First-principles data

When Ni3O3(OH) (space group Imma) is calculated with r²SCAN+U, the magnetic moment per atom is 0.0 Bohr magnetons per atom.
We ran r2SCAN meta-GGA on CaF2 (space group P42/mnm) and found that its magnetic moment per atom is 0.0 Bohr magnetons per atom.